Calculated properties

Crystal, Space group, System, Method, Result, measured
CdAlSbTe, "R3m, no. 160", -, G0W0 from r2SCAN (with r2SCAN's spin-orbit coupling added), "calculated ΔEg (direct minus fundamental, SOC-corrected G0W0) 0.00 eV", -
sulvanite Cu3NbTe4, P-43m, -, r2SCAN, volumetric mass density 6.23 g/cc; formation energy with respect to competing phases -102 meV atom⁻¹; E_coh per atom 3.76 eV atom⁻¹, -
Zr5Si2Bi, "I4/mcm, no. 140", -, r2SCAN, ρ0λ 22.0 10⁻¹⁶ Ω m²; ρλ along the best axis 17.4 10⁻¹⁶ Ω m²; resistivity times electron mean free path along the axis where the product is largest 25.4 10⁻¹⁶ Ω m²; spin polarization of the current (negative for minority spin) 0.00 %, -
V3Mo5, P4/mmm, -, r2SCAN, "r2SCAN square-wire resistivity ρ (w = 8 nm, T = 300 K, any SOC correction included) 15.6 μΩ·cm; Drude relaxation time at 300 K 16.6 fs; r2SCAN Ziman electron-phonon resistivity at 77 K, SOC-corrected where applicable 0.54 μΩ·cm; unscreened plasma frequency ωp from the r²SCAN functional 7.14 eV; phonon-limited TCR at 300 K (r2SCAN, including any SOC correction) 0.394 % per K; resistivity along the most resistive direction divided by that along the least resistive (r²SCAN, any spin-orbit correction included) 1.19", -
Nb2CuSi2, "P4/mbm, no. 127", -, r2SCAN, volumetric mass density 6.89 g/cc; formation energy with respect to competing phases 176 meV atom⁻¹; E_coh per atom 5.62 eV atom⁻¹; DOS at the Fermi level 0.73 per eV per atom, -
SnGeO3, "R-3, no. 148", -, HSE06+D3, "highest zone-centre vibrational wavenumber from HSE06, excluding the LO shift 748 cm-1; HSE06 intensity of the strongest IR band as a share of the total IR intensity 53 %; IR intensity of the strongest mode (HSE06) 2312 km/mol per formula unit; volume-normalized sum of all IR mode intensities calculated with HSE06 61.71 km/mol per Å³; position of the strongest IR peak (HSE06) 503 cm-1", -
beta-BeO, -, -, r2SCAN, high-frequency dielectric constant ε∞ (r2SCAN) 2.88, BeO (P63mc): electronic permittivity 2.9 (from n squared)
chalcopyrite MgGeP2, -, "temperature: 300, bands: hse06, carriers: holes, doping: 19", "AMSET (r2SCAN's bands fitted to HSE06's, with spin-orbit coupling)", "S (AMSET, p = 10¹⁹ cm⁻³, T = 300 K) 212 μV K⁻¹; maximum p-type power factor at 300 K from AMSET 17.3 μW/(cm K²); doping-optimised p-type AMSET power factor along the most favourable axis at 300 K 18.5 μW/(cm K²); AMSET p-type PF_best/PF_worst at 300 K and the optimal doping for the best axis 1.2; p-type zT_max at 300 K for an assumed κ_lat 0.26", -
CrGeO4, "I41md, no. 109", -, "r2SCAN, Reuss's bound at 300 K", r2SCAN-calculated K_Reuss at 300 K 244.4 GPa, -
Hg2Sn2Sb3P, "C2, no. 5", temperature: 300, HSE06, "4-phonon scattering normalised by total scattering for heat-transporting modes at 300 K (phonon Boltzmann equation, HSE06 hybrid DFT) 22.9 %; phonon mean free path at 50% cumulative lattice thermal conductivity at 300 K (BTE, HSE06) 56.8 nm", -
Ag2S3, "Fdd2, no. 43", -, "a model fitted to full electron-phonon transport (PBEsol, on bands fitted to HSE06's, with spin-orbit coupling)", (S²σ)_max for electrons 5.7 μW/(cm K²), -
LiYSiO4, "P21/c, no. 14", -, G0W0 from r2SCAN (with r2SCAN's spin-orbit coupling added), "smallest direct bandgap in single-shot GW (G₀W₀) with spin–orbit effects 8.17 eV; calculated ΔEg (direct minus fundamental, SOC-corrected G0W0) 0.00 eV", -
GaHf3N2, "P63/mmc, no. 194", -, "the Boltzmann equation for a metal (r2SCAN, scaled by Ziman's formula, with PBEsol's spin-orbit correction)", "r2SCAN Ziman electron-phonon resistivity at 77 K, SOC-corrected where applicable 8.55 μΩ·cm", -
PbTi3O7, "P21/m, no. 11", temperature: 300, HSE06, c-axis lattice thermal conductivity at 300 K from the Boltzmann transport equation with HSE06 1.67 W/(m K), -
MgSO3, "Pnma, no. 62", -, r2SCAN, "lattice thermal conductivity along the a axis at 300 K from the Boltzmann transport equation with r2SCAN 6.35 W/(m K); phonon thermal conductivity along b at 300 K from r²SCAN Boltzmann transport calculations 8.31 W/(m K); lattice thermal conductivity along [001] at 300 K obtained by solving the BTE with r2SCAN force constants 7.05 W/(m K); MFP below which phonons contribute 50% of κ_lat at 300 K (r²SCAN, BTE) 15.5 nm; isotope-pure κph at T = 300 K, averaged over directions (BTE, r2SCAN) 7.33 W/(m K); relative weight of four-phonon processes in the scattering of heat-conducting phonons at 300 K (r2SCAN Boltzmann transport) 7.3 %", -
antiperovskite Mn3PtN, Pm-3m, -, r2SCAN, enthalpy of formation -0.66 eV atom⁻¹, -